Simulation summary

| compound | symmetry | method | incompressibility [GPa] |
|---|---|---|---|
| dysprosium iron germanide Dy3Fe6Ge5 | Immm | DFT-r2SCAN | 105 |
| scandium iridium oxide Sc3IrO | Cmcm | DFT-r2SCAN | 132 |
| magnesium beryllium selenide MgBeSe2 | Pna2_1 | DFT-r2SCAN | 62 |
| AlSiTe | R-3m | DFT-r2SCAN | 24 |
| titanium aluminum antimonide Ti5AlSb2 | I4/mcm | DFT-r2SCAN | 125 |
| L12 Fe3Ga | Pm-3m | DFT-r2SCAN | 173 |
| calcium platinum silicide CaPtSi | Pnma | DFT-r2SCAN | 110 |
| LaIn5 | Cmmm | DFT-r2SCAN | 51 |
| strontium manganese nitride SrMnN2 | P2_1/c | DFT-r2SCAN | 92 |
| Li2SrCl4 | I-42d | DFT-r2SCAN | 28 |
| potassium arsenide | P6_3/mmc | r2SCAN+rVV10 | 16 |
| Cr5B2P | I4/mcm | DFT-PBEsol | 290 |